DFT-PBEsol run on Y₂SiS (space group R-3m, no. 166) finished: lowest zone-center optical phonon frequency (negative if imaginary) = 137.3 1/cm
DFT-PBEsol run on YHf2N3 (space group P-3m1) finished: lowest zone-center optical phonon frequency (negative if imaginary) = 103.9 1/cm